Relaxed structures from a DFT study of SiMe4 adsorbed on bare MgO(100)

They can include metastable forms and reference structures, such as a clean host or a free molecule. Learned potentials proposed many of the starting structures, and made any amorphous part.

A slab (C4H12Mg48O48Si), relaxed in r2SCAN+rVV10 with the first 32 atoms held:
113
Lattice="11.8655 0 0 0 11.8655 0 0 0 25" pbc="T T F"
O 1.464 1.476 5
O 4.431 1.476 5
O 7.397 1.476 5
O 10.364 1.476 5
Mg 2.948 2.96 5.04
Mg 5.915 2.96 5.04
Mg 8.881 2.96 5.04
Mg 11.847 2.96 5.04
O 1.464 4.442 5
O 4.431 4.442 5
O 7.397 4.442 5
O 10.364 4.442 5
Mg 2.948 5.926 5.04
Mg 5.915 5.926 5.04
Mg 8.881 5.926 5.04
Mg 11.847 5.926 5.04
O 1.464 7.408 5
O 4.431 7.408 5
O 7.397 7.408 5
O 10.364 7.408 5
Mg 2.948 8.892 5.04
Mg 5.915 8.892 5.04
Mg 8.881 8.892 5.04
Mg 11.847 8.892 5.04
O 1.464 10.375 5
O 4.431 10.375 5
O 7.397 10.375 5
O 10.364 10.375 5
Mg 2.948 11.859 5.04
Mg 5.915 11.859 5.04
Mg 8.881 11.859 5.04
Mg 11.847 11.859 5.04
Mg 1.465 1.476 7.121
Mg 4.431 1.477 7.12
Mg 7.397 1.476 7.121
Mg 10.364 1.476 7.12
O 2.947 2.959 7.121
O 5.914 2.959 7.121
O 8.88 2.959 7.121
O 11.847 2.959 7.121
Mg 1.466 4.443 7.12
Mg 4.43 4.444 7.122
Mg 7.397 4.442 7.121
Mg 10.363 4.441 7.119
O 2.949 5.924 7.122
O 5.915 5.926 7.122
O 8.88 5.925 7.121
O 11.845 5.924 7.117
Mg 1.465 7.409 7.121
Mg 4.431 7.407 7.12
Mg 7.397 7.409 7.121
Mg 10.364 7.41 7.121
O 2.95 8.894 7.117
O 5.915 8.892 7.12
O 8.88 8.892 7.121
O 11.846 8.893 7.122
Mg 1.463 10.375 7.12
Mg 4.432 10.376 7.118
Mg 7.398 10.375 7.12
Mg 10.365 10.374 7.122
O 2.948 11.859 7.12
O 5.915 11.859 7.121
O 8.881 11.858 7.121
O 11.847 11.859 7.122
O 1.465 1.476 9.243
O 4.431 1.476 9.242
O 7.397 1.476 9.242
O 10.364 1.476 9.242
Mg 2.948 2.96 9.202
Mg 5.914 2.96 9.201
Mg 8.88 2.959 9.201
Mg 11.846 2.958 9.2
O 1.46 4.441 9.243
O 4.431 4.442 9.241
O 7.398 4.442 9.242
O 10.364 4.442 9.242
Mg 2.947 5.927 9.217
Mg 5.914 5.925 9.202
Mg 8.88 5.925 9.2
Mg 11.847 5.926 9.187
O 1.465 7.409 9.22
O 4.433 7.413 9.243
O 7.397 7.409 9.243
O 10.362 7.405 9.243
Mg 2.948 8.892 9.187
Mg 5.915 8.893 9.2
Mg 8.881 8.893 9.202
Mg 11.848 8.891 9.217
O 1.469 10.377 9.243
O 4.431 10.375 9.242
O 7.397 10.375 9.242
O 10.363 10.376 9.241
Mg 2.949 11.859 9.2
Mg 5.915 11.859 9.201
Mg 8.881 11.858 9.201
Mg 11.847 11.858 9.202
H 1.961 5.624 11.607
H 3.212 6.897 11.637
H 11.548 7.91 11.612
H 0.959 9.156 11.641
C 2.543 6.287 12.256
C 0.349 8.489 12.261
H 3.171 5.654 12.889
H 11.585 9.118 12.897
Si 1.422 7.361 13.31
H 11.548 5.629 13.682
H 3.139 9.071 13.857
C 0.309 6.25 14.326
C 2.483 8.416 14.436
H 0.89 5.581 14.966
H 11.511 6.832 14.971
H 3.117 7.799 15.078
H 1.872 9.049 15.083

A slab (C4H12Mg48O48Si), relaxed in r2SCAN+rVV10 with the first 32 atoms held:
113
Lattice="11.8655 0 0 0 11.8655 0 0 0 25" pbc="T T F"
O 1.464 1.476 5
O 4.431 1.476 5
O 7.397 1.476 5
O 10.364 1.476 5
Mg 2.948 2.96 5.04
Mg 5.915 2.96 5.04
Mg 8.881 2.96 5.04
Mg 11.847 2.96 5.04
O 1.464 4.442 5
O 4.431 4.442 5
O 7.397 4.442 5
O 10.364 4.442 5
Mg 2.948 5.926 5.04
Mg 5.915 5.926 5.04
Mg 8.881 5.926 5.04
Mg 11.847 5.926 5.04
O 1.464 7.408 5
O 4.431 7.408 5
O 7.397 7.408 5
O 10.364 7.408 5
Mg 2.948 8.892 5.04
Mg 5.915 8.892 5.04
Mg 8.881 8.892 5.04
Mg 11.847 8.892 5.04
O 1.464 10.375 5
O 4.431 10.375 5
O 7.397 10.375 5
O 10.364 10.375 5
Mg 2.948 11.859 5.04
Mg 5.915 11.859 5.04
Mg 8.881 11.859 5.04
Mg 11.847 11.859 5.04
Mg 1.465 1.475 7.118
Mg 4.432 1.476 7.12
Mg 7.399 1.477 7.122
Mg 10.362 1.476 7.12
O 2.948 2.959 7.121
O 5.914 2.96 7.122
O 8.879 2.958 7.122
O 11.849 2.957 7.117
Mg 1.464 4.444 7.12
Mg 4.431 4.442 7.121
Mg 7.398 4.441 7.121
Mg 10.364 4.443 7.121
O 2.948 5.925 7.121
O 5.914 5.926 7.121
O 8.879 5.928 7.117
O 11.848 5.927 7.122
Mg 1.463 7.407 7.122
Mg 4.431 7.409 7.12
Mg 7.397 7.409 7.119
Mg 10.365 7.408 7.121
O 2.948 8.892 7.121
O 5.914 8.892 7.121
O 8.88 8.892 7.12
O 11.847 8.892 7.122
Mg 1.465 10.375 7.12
Mg 4.431 10.375 7.12
Mg 7.397 10.376 7.12
Mg 10.364 10.375 7.12
O 2.948 11.858 7.121
O 5.914 11.858 7.121
O 8.881 11.858 7.121
O 11.847 11.858 7.121
O 1.464 1.476 9.242
O 4.431 1.476 9.242
O 7.397 1.475 9.241
O 10.368 1.474 9.242
Mg 2.949 2.958 9.2
Mg 5.915 2.959 9.202
Mg 8.88 2.961 9.217
Mg 11.847 2.959 9.187
O 1.466 4.438 9.242
O 4.431 4.442 9.243
O 7.396 4.446 9.244
O 10.364 4.442 9.221
Mg 2.948 5.926 9.201
Mg 5.913 5.926 9.2
Mg 8.88 5.926 9.189
Mg 11.845 5.926 9.217
O 1.465 7.409 9.241
O 4.431 7.409 9.242
O 7.397 7.409 9.241
O 10.36 7.41 9.244
Mg 2.947 8.891 9.201
Mg 5.913 8.893 9.2
Mg 8.88 8.893 9.2
Mg 11.848 8.891 9.202
O 1.465 10.375 9.242
O 4.431 10.375 9.242
O 7.397 10.375 9.242
O 10.364 10.375 9.242
Mg 2.948 11.858 9.201
Mg 5.915 11.859 9.201
Mg 8.88 11.858 9.201
Mg 11.848 11.857 9.2
H 9.866 2.593 11.557
H 0.338 4.926 11.563
H 8.678 3.917 11.704
H 10.883 6.117 11.713
C 9.345 3.251 12.262
C 11.546 5.445 12.27
H 8.721 2.615 12.897
H 0.316 6.064 12.909
H 0.454 2.461 13.326
Si 10.57 4.219 13.304
C 11.767 3.014 14.09
H 8.927 5.864 14.186
C 9.632 5.155 14.627
H 11.247 2.283 14.714
H 0.632 3.526 14.72
H 9.062 4.476 15.264
H 10.311 5.722 15.268

A slab (C4H12Mg48O48Si), relaxed in r2SCAN+rVV10 with the first 32 atoms held:
113
Lattice="11.8655 0 0 0 11.8655 0 0 0 25" pbc="T T F"
O 1.464 1.476 5
O 4.431 1.476 5
O 7.397 1.476 5
O 10.364 1.476 5
Mg 2.948 2.96 5.04
Mg 5.915 2.96 5.04
Mg 8.881 2.96 5.04
Mg 11.847 2.96 5.04
O 1.464 4.442 5
O 4.431 4.442 5
O 7.397 4.442 5
O 10.364 4.442 5
Mg 2.948 5.926 5.04
Mg 5.915 5.926 5.04
Mg 8.881 5.926 5.04
Mg 11.847 5.926 5.04
O 1.464 7.408 5
O 4.431 7.408 5
O 7.397 7.408 5
O 10.364 7.408 5
Mg 2.948 8.892 5.04
Mg 5.915 8.892 5.04
Mg 8.881 8.892 5.04
Mg 11.847 8.892 5.04
O 1.464 10.375 5
O 4.431 10.375 5
O 7.397 10.375 5
O 10.364 10.375 5
Mg 2.948 11.859 5.04
Mg 5.915 11.859 5.04
Mg 8.881 11.859 5.04
Mg 11.847 11.859 5.04
Mg 1.463 1.476 7.12
Mg 4.432 1.475 7.118
Mg 7.398 1.476 7.121
Mg 10.365 1.477 7.122
O 2.95 2.957 7.117
O 5.915 2.958 7.121
O 8.88 2.96 7.122
O 11.846 2.958 7.122
Mg 1.464 4.443 7.121
Mg 4.431 4.444 7.12
Mg 7.398 4.442 7.121
Mg 10.364 4.441 7.121
O 2.949 5.927 7.122
O 5.915 5.925 7.121
O 8.88 5.926 7.121
O 11.845 5.927 7.118
Mg 1.466 7.408 7.121
Mg 4.43 7.408 7.122
Mg 7.397 7.409 7.12
Mg 10.363 7.409 7.12
O 2.947 8.892 7.122
O 5.914 8.892 7.121
O 8.881 8.892 7.121
O 11.847 8.892 7.121
Mg 1.465 10.375 7.12
Mg 4.431 10.374 7.12
Mg 7.397 10.375 7.121
Mg 10.364 10.376 7.12
O 2.949 11.858 7.121
O 5.914 11.858 7.121
O 8.881 11.858 7.121
O 11.847 11.858 7.121
O 1.469 1.474 9.24
O 4.431 1.476 9.245
O 7.397 1.476 9.242
O 10.364 1.475 9.241
Mg 2.948 2.959 9.186
Mg 5.916 2.958 9.2
Mg 8.882 2.959 9.203
Mg 11.845 2.963 9.216
O 1.465 4.442 9.224
O 4.434 4.438 9.239
O 7.398 4.442 9.243
O 10.363 4.446 9.244
Mg 2.945 5.927 9.216
Mg 5.915 5.926 9.201
Mg 8.88 5.926 9.201
Mg 11.847 5.926 9.192
O 1.462 7.41 9.244
O 4.432 7.409 9.241
O 7.398 7.409 9.242
O 10.363 7.409 9.242
Mg 2.948 8.891 9.203
Mg 5.914 8.891 9.201
Mg 8.88 8.892 9.201
Mg 11.847 8.892 9.201
O 1.465 10.375 9.243
O 4.431 10.375 9.242
O 7.397 10.375 9.242
O 10.364 10.375 9.242
Mg 2.949 11.857 9.2
Mg 5.915 11.858 9.202
Mg 8.881 11.859 9.201
Mg 11.846 11.858 9.201
H 0.995 2.504 11.495
H 3.43 4.906 11.479
H 11.791 3.885 11.859
H 2.073 6 11.855
C 0.596 3.139 12.295
C 2.812 5.317 12.285
H 3.687 2.211 12.673
H 11.864 2.495 12.947
H 3.472 5.904 12.929
Si 1.999 3.933 13.259
C 3.288 2.619 13.607
H 2.87 1.785 14.177
H 4.131 3.019 14.176
H 0.566 5.389 14.678
C 1.327 4.628 14.863
H 0.871 3.845 15.474
H 2.12 5.091 15.455

A slab (C4H12Mg48O48Si), relaxed in r2SCAN+rVV10 with the first 32 atoms held:
113
Lattice="11.8655 0 0 0 11.8655 0 0 0 25" pbc="T T F"
O 1.464 1.476 5
O 4.431 1.476 5
O 7.397 1.476 5
O 10.364 1.476 5
Mg 2.948 2.96 5.04
Mg 5.915 2.96 5.04
Mg 8.881 2.96 5.04
Mg 11.847 2.96 5.04
O 1.464 4.442 5
O 4.431 4.442 5
O 7.397 4.442 5
O 10.364 4.442 5
Mg 2.948 5.926 5.04
Mg 5.915 5.926 5.04
Mg 8.881 5.926 5.04
Mg 11.847 5.926 5.04
O 1.464 7.408 5
O 4.431 7.408 5
O 7.397 7.408 5
O 10.364 7.408 5
Mg 2.948 8.892 5.04
Mg 5.915 8.892 5.04
Mg 8.881 8.892 5.04
Mg 11.847 8.892 5.04
O 1.464 10.375 5
O 4.431 10.375 5
O 7.397 10.375 5
O 10.364 10.375 5
Mg 2.948 11.859 5.04
Mg 5.915 11.859 5.04
Mg 8.881 11.859 5.04
Mg 11.847 11.859 5.04
Mg 1.465 1.474 7.123
Mg 4.43 1.475 7.121
Mg 7.397 1.476 7.12
Mg 10.364 1.475 7.121
O 2.948 2.961 7.119
O 5.915 2.96 7.12
O 8.88 2.96 7.12
O 11.847 2.961 7.119
Mg 1.464 4.443 7.118
Mg 4.432 4.443 7.119
Mg 7.397 4.443 7.12
Mg 10.363 4.443 7.119
O 2.948 5.926 7.121
O 5.914 5.926 7.12
O 8.881 5.926 7.12
O 11.847 5.926 7.121
Mg 1.464 7.409 7.12
Mg 4.431 7.409 7.12
Mg 7.397 7.409 7.12
Mg 10.364 7.409 7.12
O 2.947 8.891 7.12
O 5.915 8.891 7.12
O 8.88 8.891 7.12
O 11.847 8.891 7.12
Mg 1.465 10.377 7.122
Mg 4.43 10.376 7.121
Mg 7.397 10.375 7.12
Mg 10.364 10.376 7.121
O 2.947 11.858 7.125
O 5.915 11.859 7.12
O 8.88 11.859 7.12
O 11.847 11.858 7.124
O 1.464 1.481 9.242
O 4.433 1.481 9.237
O 7.397 1.476 9.242
O 10.361 1.481 9.236
Mg 2.948 2.962 9.193
Mg 5.915 2.96 9.199
Mg 8.88 2.96 9.199
Mg 11.846 2.962 9.192
O 1.465 4.443 9.242
O 4.431 4.443 9.241
O 7.397 4.443 9.241
O 10.364 4.443 9.241
Mg 2.948 5.926 9.201
Mg 5.914 5.926 9.2
Mg 8.88 5.926 9.201
Mg 11.847 5.926 9.202
O 1.465 7.408 9.242
O 4.431 7.408 9.241
O 7.397 7.409 9.241
O 10.364 7.408 9.241
Mg 2.949 8.89 9.198
Mg 5.914 8.893 9.2
Mg 8.881 8.893 9.2
Mg 11.846 8.89 9.198
O 1.464 10.37 9.246
O 4.433 10.373 9.237
O 7.397 10.375 9.241
O 10.362 10.373 9.238
Mg 2.948 11.855 9.217
Mg 5.914 11.858 9.201
Mg 8.881 11.858 9.201
Mg 11.847 11.855 9.215
H 3.359 0.922 11.455
H 11.396 0.941 11.452
H 2.781 11.139 11.815
H 1.461 3.172 11.913
H 0.022 11.152 11.89
C 2.979 0.262 12.243
C 11.745 0.303 12.271
H 3.796 0.141 12.959
H 10.923 0.261 12.991
C 1.467 2.837 12.956
Si 1.445 0.967 13.07
H 0.596 3.278 13.447
H 2.359 3.256 13.429
C 1.452 0.448 14.87
H 1.438 11.224 14.966
H 0.579 0.836 15.4
H 2.344 0.812 15.386
